| compound | symmetry | functional | result |
|---|---|---|---|
| Ta2V3Ge | P63/mmc | r²SCAN | energy of formation -0.29 eV/atom |
| Li2MoOF5 | Cm | r2SCAN+U | electron mass (along a) 7.4 m_e; electron mass (along b) 28 m_e |